Formula; Symmetry; Case; Functional; Remark; Calculated energy band gap [eV]; measured
Th4Os3; I-43d; -; r²SCAN; -; 0.0; -
ordered Nd2Te0.5Se2.5; P2_1/m; -; HSE06; 4f levels left out; 0.8; -
magnesium scandium indium selenide (MgScInSe4); Imma; -; HSE06; -; 1.6; -
Ca2Eu(BO3)2; C2/c; -; HSE06; -; 2.8; -
calcium oxide (CaO); Fm-3m; -; HSE06; -; 3.0; CaO (rocksalt, Fm-3m): band gap 6.9 eV
lead tantalum fluoride (Pb3TaF11); Cmcm; -; HSE06; -; 6.4; -
ordered BaGe1.5Si0.5; Imm2; -; HSE06; -; 0.0; -
Ga19B5N24; P1; no spin; r²SCAN; -; 2.6; -
Ba7ThTa15MoO48; P3; -; HSE06; -; 2.6; -
thallium bismuth tin telluride (TlBiSn6Te8); Fm-3m; -; HSE06; without spin-orbit coupling; 0.3; -
Ta11Se2S3; P2_1/m; -; r²SCAN+rVV10; -; 0.0; -
hafnium tantalum carbide (HfTa2C3); P6_3mc; -; r²SCAN; -; 0.0; -